NiMo2Si2 in C2/m by DFT (LDA) → density of states N(E) averaged over approximately EF ± 0.2 eV 0.491 states/eV per atom
Ti3Ru2Cu in P-3m1, on the lattice of Ti3Co2Cu by SCAN+rVV10 → density of states N(E) averaged over approximately EF ± 0.2 eV 0.510 states/eV per atom
SnInCo in F-43m, cubic by MS-PBEl → density of states N(E) averaged over approximately EF ± 0.2 eV 0.701 states/eV per atom, average vF 5.967 10⁵ m/s
Fe6BP2 in P-62m, hexagonal, FM ordering by r2SCAN-L → density of states N(E) averaged over approximately EF ± 0.2 eV 0.547 states/eV per atom, spin polarization near EF -69.59 %, maximum local spin moment 2.224 μ_B